Calculated properties

* hexagonal cadmium telluride: GGA-PBE bulk modulus 36 GPa [observed: CdTe (phase not stated): bulk modulus = 42.4 GPa (298 K, adiabatic, from measured elastic constants)]